Crystal, Case, Method, Remark, ¹³⁹La isotropic hyperfine coupling constant [MHz], Axial component T of the ¹³⁹La A-tensor (A∥ = a_iso + 2T) [MHz]
hexagonal La2O3, "vacancy-Sr pair (V_O–Sr_La), charge 0, spin 1/2, on the O site with 6 La at a mean 2.73 Å, about Cs symmetry, nucleus: La with 7 O at 2.35 to 2.73 Å, 5.52 Å from the atom with the most spin", r²SCAN on HSE06 geometries, the isotropic part lacks core polarization, 9.97, 0.15